First-principles data

## BaLa<sub>2</sub>O<sub>2</sub> (101) [#139], t<sub>film</sub> = 4.1 Å
PBEsol results
electron work function: 2.3 eV

## ZrW<sub>2</sub>O<sub>8</sub> (zirconium tungstate) [#164]
HSE12s+SOC results
effective mass of electrons: 0.79 m0

## alpha-arsenic telluride [#12], iron replacing tellurium (Fe<sub>Te</sub>) (site 3 of 3), site fraction 1/18
HSE12s results
calculated largest E<sub>g</sub> near the Fermi energy: 0.382 eV
calculated occupied-unoccupied gap: 0.382 eV
M<sub>tot</sub> per cell: 2 μ_B
largest single-site spin moment (m<sub>max</sub>): 3.285 μ_B
measured: undoped As2Te3 (monoclinic, C2/m): band gap = 1.0 eV (0 K)

## Ti<sub>2</sub>Nb<sub>4</sub>Mo<sub>8</sub>AlAg [#12]
MS-B86bl results
remark: doubtful: it includes the strain energy of another functional's geometry
alloy formation enthalpy from the R-3m parent compounds TiNb<sub>2</sub>Mo<sub>4</sub>Al and TiNb<sub>2</sub>Mo<sub>4</sub>Ag: -4.462 meV per atom

## Ba<sub>2</sub>ZnAl<sub>7</sub> [#115], neutral barium-site vacancy (V<sub>Ba</sub>), 40-atom simulation cell
r2SCAN results
average nearest-neighbor outward relaxation at the defect site: -0.044 Å
max. displacement of host atoms: 0.070 Å

## TiAl<sub>3</sub> (titanium trialuminide) [#139], magnesium replacing titanium (Mg<sub>Ti</sub>) (site 1 of 2), Mg doping level: 25%
BLYP results
density of electronic states g(E) within roughly 0.4 eV on either side of the Fermi level: 0.454 states/eV per atom

## CaTaNO2 [I4/mcm], (100) surface, 8.1 Å film
r2SCAN results
electron affinity: 3.2 eV

## Ti<sub>3</sub>Ge<sub>2</sub> [#127], neutral germanium-on-titanium antisite (Ge<sub>Ti</sub>) (4-fold site), supercell of 30 atoms, under germanium-rich conditions
PET-MAD-S 1.6 (machine-learned potential) results
formation energy E<sub>f</sub>: 0.9 eV

## YGeBi (001) [#63], t<sub>film</sub> = 12.4 Å
r2SCAN results
average nearest-neighbor distance ⟨d<sub>NN</sub>⟩: 2.861 Å
extent of the slab's atomic coordinates along the surface normal: 11.15 Å
separation of the closest pair of atoms: 2.474 Å

## CrB-type molybdenum monoboride (100), t<sub>film</sub> = 7.8 Å
r2SCAN results
average nearest-neighbor distance ⟨d<sub>NN</sub>⟩: 2.042 Å
extent of the slab's atomic coordinates along the surface normal: 6.216 Å
separation of the closest pair of atoms: 1.778 Å

## YAuBi<sub>2</sub> [#123], indium replacing bismuth (In<sub>Bi</sub>), site fraction 1/16
PBEsol results
density of electronic states g(E) within roughly 0.4 eV on either side of the Fermi level: 0.461 states/eV per atom

## Ti7MoC4 [R3m]
LDA results
density of electronic states g(E) within roughly 0.4 eV on either side of the Fermi level: 0.678 states/eV per atom